First-principles data

Formula, System, Method, Remark, Result
amorphous oxide with a metal composition of In:Ga:Zn = 1:3:6, "O atom (bonded to 2 Ga and 1 Zn; 2.79 Å from the defect) at interstitial H (charge -1; as a hydroxyl; nearest metals Zn at 2.5 Å, Ga at 2.5 Å, Zn at 2.5 Å, Ga at 2.7 Å and Zn at 3.0 Å)", HSE06 on r²SCAN geometries, "such values missed their lab check; a learned potential made the glass; metals trap two of the electrons, and in HSE06 such forms are almost never as stable as charge +1; includes a lasting rearrangement of the glass", quadrupole coupling C_Q of ¹⁷O 4.10 MHz
amorphous oxide of Ga and Zn in the atomic ratio 1:5, "Zn atom (bonded to 3 O; to 4 O without the defect; 1.53 Å from the defect) at an O vacancy (charge 0; the missing O was bonded to 1 Ga and 2 Zn; nearest metals Ga at 1.5 Å, Zn at 1.5 Å, Zn at 2.2 Å, Zn at 3.2 Å and Zn at 3.6 Å)", r2SCAN meta-GGA, such values missed their lab check; a learned potential made the glass, quadrupole coupling C_Q of ⁶⁷Zn -12.9 MHz; field-gradient asymmetry η 0.58
GaN, "defect pair of the gallium vacancy and silicon replacing gallium, charge 0, C1 symmetry, local vibrational mode: the 3rd highest of 7, mainly a stretch of N-Si", r2SCAN meta-GGA, the ground state's spin is unsure; may lie within the host's longitudinal optical band, share of the mode's kinetic energy (on an N 1.80 Å from the defect's Si) 0.40; share of the mode's kinetic energy (on the defect's Si) 0.15; share of the mode's kinetic energy (on a nearby N) 0.15
amorphous In-Ga oxide (In:Ga = 1:2), "Ga atom (bonded to 5 O; 3.96 Å from the defect) at an O vacancy holding two H (charge 0; as two H on metals; the missing O was bonded to 3 Ga; nearest metals Ga at 1.9 Å, Ga at 2.3 Å, Ga at 2.7 Å, Ga at 3.0 Å and Ga at 3.3 Å)", LAK on r²SCAN geometries, such values missed their lab check; a learned potential made the glass; includes a lasting rearrangement of the glass, quadrupole coupling C_Q of ⁷¹Ga -25.7 MHz
"Si(OH)3-PH2 + H2O, Si-P bond cleavage in aqueous solution (cluster model of phosphorus-doped silicon)", associative reaction in pure water with 3 more waters included explicitly, LC-ωPBE-D3(BJ)/SMD//B3LYP-D4, this method missed its lab check, Gibbs energy of the product complex relative to the separated reactants (25 °C) -64.4 kJ/mol
a shorted capacitor of polar (Pca21) Hf0.5Zr0.5O2 (001) between RuAl(110) electrodes, "8 cation planes thick, ordered alloy, CsCl-type RuAl strained to fit the film, abrupt single-domain model, polarization counted from cubic fluorite, with 1/2 F added for each outermost cation at its top interface, polarized toward the top interface", r²SCAN+rVV10, the same calculation in HSE06 missed its lab check, electron barrier (interface that the polarization points away from) 1.69 eV; electron barrier (interface that the polarization points toward) 2.18 eV; hole barrier (interface that the polarization points away from) 2.91 eV; hole barrier (interface that the polarization points toward) 2.43 eV
antipolar orthorhombic (Pbca) ZrO2 with Si on 3.12% of the cation sites and Sn on 3.12% of the cation sites, "stress-free, one quasi-random Zr30SiSnO64 cell", r2SCAN meta-GGA, not checked against measurements, shortest edge of the pseudocubic cell 5.034 Å; middle edge of the pseudocubic cell 5.096 Å; longest edge of the pseudocubic cell 5.248 Å
diffusion of the interstitial C along the coincidence interface of Al-terminated θ-CuAl2(001) with TiN(001), "near-coincidence 1:4 cell, rotated through 0°, TiN layer under 0.3% and 0.3% in-plane strain", GGA-PBEsol, the same calculation in r2SCAN missed its lab check; an idealized interface, segregation energy from the same defect in bulk CuAl2 (negative if bound) 0.04 eV